Formula, Symmetry, System, Theory, Remark, Result, experiment
R-Nb2O5, "C2/m, #12", (010) plane strained biaxially by -2%, HSE06, -, a-axis length 12.58 Å; lattice parameter b 3.863 Å; c lattice constant 3.887 Å; volumetric mass density 4.675 g/cm^3; nearest-neighbor distance averaged over all atoms 1.847 Å; shortest O–neighbor distance in the first coordination shell 1.767 Å, unstrained Nb2O5 (monoclinic): density 4.6 g/cm³
Ba2WInO6, Fm-3m, -, r2SCAN, -, a-axis length 8.276 Å; volumetric mass density 7.844 g/cm^3; nearest-neighbor distance averaged over all atoms 2.186 Å, -
C5H6N2O4, "P-1, #2", at 3 gigapascals, HSE06+D3, -, a-axis length 3.393 Å; lattice parameter b 9.539 Å; c lattice constant 9.762 Å; volumetric mass density 1.869 g/cm^3; nearest-neighbor distance averaged over all atoms 1.103 Å; shortest C–neighbor distance in the first coordination shell 1.072 Å, -
NbTa2SbO10, "Pm, #6", (010) plane strained biaxially by +3%, PBEsol, -, a-axis length 5.425 Å; lattice parameter b 3.555 Å; c lattice constant 12.81 Å; volumetric mass density 4.951 g/cm^3; nearest-neighbor distance averaged over all atoms 1.880 Å; shortest Nb–neighbor distance in the first coordination shell 1.807 Å, -
PdNi5, "P4/mmm, #123", spin polarisation off, r2SCAN, -, a-axis length 2.586 Å; c lattice constant 10.05 Å; volumetric mass density 9.879 g/cm^3; nearest-neighbor distance averaged over all atoms 2.441 Å, -
SrTiH4, R-3m, at 8 GPa, r2SCAN, -, a-axis length 3.387 Å; c lattice constant 17.61 Å; volumetric mass density 3.973 g/cm^3; nearest-neighbor distance averaged over all atoms 1.953 Å; shortest H–neighbor distance in the first coordination shell 1.817 Å; d_max from H to its first coordination shell 2.480 Å, -
Ba3CaCo2O8, P-3m1, -, r2SCAN, not the ground state, a-axis length 5.908 Å; c lattice constant 7.524 Å; volumetric mass density 5.096 g/cm^3; nearest-neighbor distance averaged over all atoms 1.990 Å, -
Ga2TeS, "P-3m1, #164", +0.8% strain applied along the [1-100] axis, HSE06+D3, -, a-axis length 3.860 Å; c lattice constant 32.99 Å; volumetric mass density 4.689 g/cm^3; nearest-neighbor distance averaged over all atoms 2.463 Å; shortest S–neighbor distance in the first coordination shell 2.408 Å; d_max from S to its first coordination shell 2.420 Å, -